Compound & Symmetry & System & Method & Result \\
\hline
ordered BeSe₀.₂S₀.₈ & I4̄m2, no. 119 & temperature: 300 & HSE06 & lattice contribution to the thermal conductivity at room temperature, maximum over all directions (Boltzmann transport, HSE06) 95.96 W/m-K; Tr(κL)/3 of the isotope-pure crystal at room temperature from the phonon Boltzmann equation with HSE06 91.61 W/m-K; four-phonon scattering fraction for heat-carrying phonons at room temperature (BTE, HSE06) 4.6 %; phonon mean free path at which the normalized cumulative κL reaches 0.5 (BTE with HSE06, T = 300 K) 179.1 nm; κ_lat (a axis, 300 K, HSE06 BTE) 95.96 W/m-K; phononic thermal conductivity κph parallel to the crystallographic b axis at room temperature from the BTE at the HSE06 level 95.96 W/m-K \\
strontium platinum arsenide Sr₂PtAs₂ & Immm, no. 71 & - & r2SCAN & G 30 GPa; E 77 GPa \\
LaScO3 & R3c & - & r2SCAN & net spin moment 0.00 μB per atom \\
Cs₃As₆P & P4₁, no. 76 & - & r2SCAN+rVV10 & E_f -0.49 eV/atom \\